compound	symmetry	system	functional	result
monoclinic ZrO2, space group P21/c, doped with strontium (6.25% of cation sites) and containing 3.12% compensating oxygen vacancies	-	+2% biaxial strain relative to the polar phase's (111) plane, lowest-energy orientation for this phase, one Zr30Sr2O62 SQS cell	r²SCAN+rVV10	mass per unit volume 5.855 g/cm³; effective infrared-active mode frequency 329 1/cm
solid Ti(C6H10NO2)2(OtBu)2 (C6H10NO2 has SMILES CC([O-])=CC(=O)N(C)C)	-	molecular solid, C2/c, 2 f.u. per primitive cell	rev-vdW-DF2	volumetric mass density 1.241 g/cm³; unit-cell length along the unique axis 15.250 Å
tetragonal (P42/nmc) ZrO2 doped with 12.5 cation% Ge clustered on neighboring cation sites	-	no external stress, supercell composition Zr28Ge4O64	r²SCAN+rVV10	mass per unit volume 6.042 g/cm³; effective infrared-active mode frequency 241 1/cm
cubic RhAl	Pm-3m	random distribution of interstitial hydrogen, N_defects/N_sites = 11.8/100	DFT-PBEsol	mass per unit volume 7.91 g/cm³; volumetric strain with respect to the ideal crystal with an equal number of sites (error bar of at least 0.5 percentage points) 4.2 %
monoclinic P21/c phase of HfO2 with 3.12% of the O atoms removed for charge compensation and 12.5% of the cations replaced by Al, layer by layer, in adjacent cation planes normal to the b axis of the ferroelectric phase	-	no external stress, supercell composition Hf28Al4O62	r²SCAN+rVV10	mass per unit volume 9.354 g/cm³; effective infrared-active mode frequency 346 1/cm
cubic TiC	Fm-3m	H randomly substituted for C, concentration 12% on the carbon sublattice, 5.8 per 100 sites overall	DFT-PBEsol	mass per unit volume 4.90 g/cm³; volumetric strain with respect to the ideal crystal with an equal number of sites (error bar of at least 0.5 percentage points) 0.1 %
wurtzite Al0.67Sc0.33N alloyed with La at 16.7% of the cation sites	-	film orientation (0001), +1% biaxial strain, Al24Sc16La8N48 simulation cell, one quasi-random structure	r²SCAN+rVV10	mass per unit volume 4.145 g/cm³; ω_eff,⊥ of the polar phonons (⊥ c) 465 1/cm; ω_eff,∥ of the polar phonons (∥ c) 399 1/cm
Ti-doped polar orthorhombic HfO2 (Pca2₁) with Ti on 6.25% of cation sites	-	film orientation (111), 0% biaxial strain, Hf30Ti2O64 simulation cell, one quasi-random structure	r²SCAN+rVV10	mass per unit volume 10.242 g/cm³; effective infrared-active mode frequency 302 1/cm